First-principles data

crystal, system, functional, remark, result
"In-doped m-HfO2 (P21/c), 6.25 cat% In, with 1.56% compensating O vacancies", "in-plane lattice fixed to the polar phase's (111) plane at 0% biaxial strain, most stable orientation of this phase, one Hf30In2O63 special quasirandom structure", HSE06 on r2SCAN+rVV10 geometries, not checked against measurements; the monoclinic phase is strongly distorted, theoretical electronic band gap (counting any defect levels) 5.10 eV
"ZrO2, tetragonal, S.G. P42/nmc, 6.25% of cation sites occupied by Si", "in-plane lattice fixed to the polar phase's (001) plane at +2% biaxial strain, most stable orientation of this phase, one Zr30Si2O64 special quasirandom structure", HSE06 on r2SCAN+rVV10 geometries, "not checked against measurements; the tetragonal cell is distorted, and is tetragonal only on average", theoretical electronic band gap (counting any defect levels) 5.63 eV
the 180° domain wall on (11-20) in wurtzite ZnO, "the armchair inversion boundary, at +4% biaxial strain across the polar axis", r2SCAN+rVV10, not checked against measurements; small changes of the gap are unreliable, "theoretical electronic band gap (of a single domain, on the supercell's k-mesh) 1.24 eV; theoretical electronic band gap (with the walls, on the supercell's k-mesh) 1.24 eV; ΔEv (relative to single domain) 0.01 eV; conduction band edge relative to a single domain's 0.01 eV"
(001)-oriented anatase TiO2/SnO2 superlattice, "2 and 2 cation planes in turn, stress-free, space group Pmma", HSE06 on r2SCAN+rVV10 geometries, not checked against measurements, theoretical electronic band gap 3.65 eV
wurtzite Ga0.75Sc0.25N doped with 8.33% Al on the cation sites, "zero pressure, one Ga32Sc12Al4N48 SQS", HSE06 on r2SCAN+rVV10 geometries, this method missed its lab check, theoretical electronic band gap (counting any defect levels) 3.80 eV
Sb-doped polar orthorhombic HfO2 (Pca2₁) with Sb on 18.8% of cation sites and charge-compensating vacancies on 4.69% of O sites, "stress-free boundary conditions, one quasirandom Hf26Sb6O61 simulation cell, whole-cell polarization switching that swaps polar and spacer layers", HSE06 on r2SCAN+rVV10 geometries, another path to the same state is lower, theoretical electronic band gap (at the transition state) 3.66 eV
"Ca-doped m-Hf0.5Zr0.5O2 (P21/c), 3.12 cat% Ca, with 1.56% compensating O vacancies", "in-plane lattice fixed to the polar phase's (001) plane at -1% biaxial strain, most stable orientation of this phase, one Zr16Hf15CaO63 special quasirandom structure", HSE06 on r2SCAN+rVV10 geometries, not checked against measurements, theoretical electronic band gap (counting any defect levels) 5.35 eV
wurtzite GaN doped with 8.33% In on the cation sites, "(0001) film, εxx = εyy = +2%, single SQS cell (Ga44In4N48)", HSE06 on r2SCAN+rVV10 geometries, this method missed its lab check, theoretical electronic band gap (counting any defect levels) 2.70 eV
rutile TiO2 with 1 Si for Ti in 8 formula units, "(101) film clamped to the lattice of IrO2, space group P-1", PBEsol, not checked against measurements, theoretical electronic band gap 1.88 eV
"Lu-substituted AlN in the zinc blende structure, with a Lu cation site fraction of 50%", "zero pressure, one Al24Lu24N48 SQS", PBEsol, the same calculation in HSE06 missed its lab check, theoretical electronic band gap (counting any defect levels) 2.50 eV
polar orthorhombic (Pca21) Hf0.5Zr0.5O2 with Ge on 6.25% of the cation sites, "clamped to the polar phase's (001) plane at -1% biaxial strain, in its own lowest orientation, one quasi-random Hf15Zr15Ge2O64 cell", LDA, not checked against measurements, theoretical electronic band gap (counting any defect levels) 3.71 eV
Y-doped polar orthorhombic ZrO2 (Pca2₁) with Y on 18.8% of cation sites and charge-compensating vacancies on 4.69% of O sites, "zero pressure, one Zr26Y6O61 SQS", HSE06, not checked against measurements; the polar phase is strongly distorted; a more distorted form of the stress-free polar phase is lower, theoretical electronic band gap (counting any defect levels) 5.06 eV
planar-constrained hexagonal h-GaN with 16.7% of the cations replaced by Lu, "epitaxial constraint: wurtzite-phase (0001), biaxial strain 0%, single quasirandom configuration, Ga40Lu8N48", HSE06 on r2SCAN+rVV10 geometries, this method missed its lab check, theoretical electronic band gap (counting any defect levels) 2.92 eV
m-HfO2 (space group P21/c) with substitutional Ta at 12.5% of cation sites and N at 6.25% of anion sites, "zero pressure, one Hf28Ta4O60N4 SQS", LDA, not checked against measurements, theoretical electronic band gap (counting any defect levels) 3.16 eV
an 8-layer stack of MoSe2 in AbA BcB CaC AbA BcB CaC AbA BcB stacking, "sites lettered from the bottom, anions in capitals", r2SCAN+rVV10, not checked against measurements, theoretical electronic band gap 0.91 eV
"HfO2:Mg,Ta (6.25 and 12.5 cat%, respectively) in the monoclinic P21/c phase", "zero pressure, one Hf26Ta4Mg2O64 SQS", HSE06, not checked against measurements, theoretical electronic band gap (counting any defect levels) 5.20 eV
Mn-doped polar orthorhombic ZrO2 (Pca2₁) with Mn on 3.12% of cation sites and charge-compensating vacancies on 1.56% of O sites, "σ = 0, Zr31MnO63 SQS (one configuration), lowest path found for P reversal of 32 f.u., no constraint on the path", HSE06 on r2SCAN+rVV10 geometries, -, theoretical electronic band gap (at the transition state) 4.06 eV
"TiO2/ZrO2 superlattice (rutile phase, (001) stacking)", "2 cation layers alternating with 1, no applied stress, C2/c space group", DD-PBE0 on r2SCAN+rVV10 geometries, not checked against measurements; the rutile cell can't hold a distortion that may lower it; its symmetry isn't settled, theoretical electronic band gap 3.54 eV
Zn/Si co-substituted wurtzite GaN with cation-site fractions of 8.33% Zn and 8.33% Si, "zero pressure, one Ga40Zn4Si4N48 SQS", LDA, the same calculation in HSE06 missed its lab check, theoretical electronic band gap (counting any defect levels) 1.75 eV
Ba-doped polar orthorhombic Hf0.5Zr0.5O2 (Pca2₁) with Ba on 6.25% of cation sites and charge-compensating vacancies on 3.12% of O sites, "stress-free, single Hf15Zr15Ba2O62 special quasirandom structure, collective polarization reversal through the Pbcm intermediate with oxygen crossing the cation planes", HSE06 on r2SCAN+rVV10 geometries, -, theoretical electronic band gap (at the transition state) 5.12 eV
"Ba-doped m-Hf0.5Zr0.5O2 (P21/c), 3.12 cat% Ba, with 1.56% compensating O vacancies", "in-plane lattice fixed to the polar phase's (001) plane at -3% biaxial strain, most stable orientation of this phase, one Zr16Hf15BaO63 special quasirandom structure", HSE06 on r2SCAN+rVV10 geometries, not checked against measurements, theoretical electronic band gap (counting any defect levels) 5.30 eV
180° ferroelectric domain wall lying in the (11-20) plane of wurtzite BN, "a-plane (armchair) inversion domain boundary, +4% basal-plane biaxial strain", r2SCAN+rVV10, not checked against measurements; small changes of the gap are unreliable, "theoretical electronic band gap (of a single domain, on the supercell's k-mesh) 5.88 eV; theoretical electronic band gap (with the walls, on the supercell's k-mesh) 5.84 eV; ΔEv (relative to single domain) -0.02 eV; conduction band edge relative to a single domain's -0.07 eV"
"Mg,O-codoped wurtzite Al0.67Sc0.33N with 2.08% of the cation sites occupied by Mg and 2.08% of the anion sites by O", "σ = 0, Al31Sc16MgN47O SQS (one configuration), lowest path found for P reversal of 48 f.u., no constraint on the path", HSE06 on r2SCAN+rVV10 geometries, -, theoretical electronic band gap (at the transition state) 4.14 eV
"trilayer MoS2/MoS2/WS2 (AbA/CaC/AbA, bottom layer first)", "site letters run upward, cations lowercase and anions uppercase, layers constrained to equal in-plane lattice constants", HSE06 on r2SCAN+rVV10 geometries, not checked against measurements, theoretical electronic band gap 1.53 eV
charge-compensated Ca-doped tetragonal HfO2 (P42/nmc) with Ca on 3.12% of cation sites and vacancies on 1.56% of O sites, "in-plane lattice fixed to the polar phase's (001) plane at -1% biaxial strain, most stable orientation of this phase, one Hf31CaO63 special quasirandom structure", HSE06 on r2SCAN+rVV10 geometries, not checked against measurements, theoretical electronic band gap (counting any defect levels) 5.80 eV
t-phase (P42/nmc) Hf0.5Zr0.5O2 with Y and Ti dopants on 12.5% and 6.25% of the cation sites and compensating vacancies on 3.12% of the O sublattice, "zero pressure, one Hf13Zr13Y4Ti2O62 SQS", PBEsol, "not checked against measurements; the tetragonal cell is distorted, and is tetragonal only on average", theoretical electronic band gap (counting any defect levels) 3.37 eV
Zn/Zr co-substituted wurtzite GaN with cation-site fractions of 8.33% Zn and 8.33% Zr, "(0001) film, εxx = εyy = 0%, single SQS cell (Ga40Zn4Zr4N48)", HSE06 on r2SCAN+rVV10 geometries, this method missed its lab check, theoretical electronic band gap (counting any defect levels) 2.92 eV
zinc blende AlN with B on 20.8% of the cation sites, "stress-free, one quasi-random Al38B10N48 cell", r2SCAN, the same calculation in HSE06 missed its lab check, theoretical electronic band gap (counting any defect levels) 3.35 eV
perovskite SrHfO3 with 1 Sr replaced by Mg in a supercell of 8 formula units, "stress-free, space group Pm", DD-PBE0 on r2SCAN+rVV10 geometries, not checked against measurements, theoretical electronic band gap 6.38 eV
Ba-doped polar orthorhombic ZrO2 (Pca2₁) with Ba on 6.25% of cation sites and charge-compensating vacancies on 3.12% of O sites, "(001) film, εxx = εyy = 0%, single SQS cell (Zr30Ba2O62)", r2SCAN+rVV10, not checked against measurements, theoretical electronic band gap (counting any defect levels) 4.15 eV
"germanium-doped ZrO2 in the polar Pca2_1 phase, Ge on 6.25% of cation sites", "(111) film, εxx = εyy = -1%, single SQS cell (Zr30Ge2O64)", LDA, not checked against measurements, theoretical electronic band gap (counting any defect levels) 3.68 eV
the 180° domain wall on (11-20) in wurtzite InN, "the armchair inversion boundary, at +4% biaxial strain across the polar axis", HSE06 on r2SCAN+rVV10 geometries, not checked against measurements; small changes of the gap are unreliable, "theoretical electronic band gap (of a single domain, on the supercell's k-mesh) 0.50 eV; theoretical electronic band gap (with the walls, on the supercell's k-mesh) 0.51 eV; ΔEv (relative to single domain) 0.00 eV; conduction band edge relative to a single domain's 0.01 eV"